First-principles data

| formula | system | method | remark | minimum Ru–Ru bond length [angstrom] | longest Ru–Ru bond length [angstrom] | d_min(Ru_surf–C_ads) [angstrom] | longest surface–adsorbate Ru–C bond [angstrom] |
|---|---|---|---|---|---|---|---|
| adsorbate-free Ru(0001) | surface Ru atom (bonded to 9 Ru, and to 2 C of the adsorbate; 0.1 Å above the adsorbate-free surface's top heavy atom) beside the adsorbed product of the step Pt(MeCp)Me3 → C9H15Pt* + H* (Pt(MeCp)Me3 dissociates at a C-H bond of the ring's methyl), at a coverage of 0.99/nm² | r2SCAN+rVV10 | the product may have lower forms | 2.66 | 2.74 | 2.32 | 2.33 |